{"compound": "AgZnSeBr", "space_group": "No. 29", "method": "r2SCAN+rVV10", "enthalpy of formation [eV per atom]": -0.6}
{"compound": "CsRbAuTl2In4", "space_group": "No. 129", "method": "r2SCAN+rVV10", "enthalpy of formation [eV per atom]": -0.2}
{"compound": "InTa8W6Si14N35", "space_group": "No. 174", "method": "DFT (PBEsol)", "enthalpy of formation [eV per atom]": -1.1}
{"compound": "Ga5O6N", "space_group": "No. 186", "method": "r2SCAN+rVV10", "enthalpy of formation [eV per atom]": -1.8}
{"compound": "La7IrO12", "space_group": "No. 148", "method": "hybrid DFT (HSE06)", "enthalpy of formation [eV per atom]": -3.2}
{"compound": "Ba6Ir5Te16", "space_group": "No. 12", "method": "DFT (r2SCAN)", "enthalpy of formation [eV per atom]": -1.0}
{"compound": "W7Mo4Tc2Pb", "space_group": "No. 129", "method": "r2SCAN+rVV10", "enthalpy of formation [eV per atom]": 0.0}
{"compound": "Pd2S3", "space_group": "No. 59", "method": "r2SCAN+rVV10", "enthalpy of formation [eV per atom]": -0.3}